DFT results

Formula  Space group  System  Theory  Remark  Result
In4N3P  Pm  neutral P interstitial, 32-atom cell, from the pure elements  DFT (LDA)  doubtful: it includes the strain energy of another functional's geometry  formation energy 1.92 eV
FeCo5Pd2  P3m1, No. 156  -  MACE-MPA-0 (machine-learned potential)  -  enthalpy of formation 0.07 eV atom⁻¹
CdZnSe2  R3m  (11-20) surface, 10.3 Å film  DFT (r2SCAN)  -  valence band maximum below the vacuum level 5.95 eV
Ag2CrO2  P-3m1, No. 164  (10-10) facet, 10.1 Å slab  DFT-PBEsol  -  density of states N(E) averaged over approximately E_F ± 0.2 eV 0.309 states/eV per atom; spin polarization around the Fermi energy 72.77 %; maximum spin magnetic moment on a single atom 2.357 Bohr magnetons